DFT results

| Formula | Case | Theory | Remark | log10 of the net turnover frequency in s⁻¹ at 150 °C, neglecting competing reactions | log10 of the net turnover frequency in s⁻¹ at 250 °C, neglecting competing reactions | log10 of the net turnover frequency in s⁻¹ at 350 °C, neglecting competing reactions |
|---|---|---|---|---|---|---|
| amorphous SiO2 film surface with an areal OH density of 4.1/nm² | reaction [C2H3O2]* + HfCp2Cl2 → Cl* + [C2H3O2]Hf(C5H5)2Cl (HfCp2Cl2 = dichlorobis(cyclopentadienyl)hafnium) at a full inhibitor layer of acetic acid (bound by AcOH + OH* → C2H3O2* + H2O; 3.4 per nm²), less one molecule per cell,, 1.45 nm² supercell, gas pressure 10 Pa | transition-state theory on rev-vdW-DF2//r2SCAN+rVV10 | not checked against measurements; one patch of a glass that a learned potential made; the slab has a lower form; with estimated vibrations | -20.0 | -16.7 | -14.4 |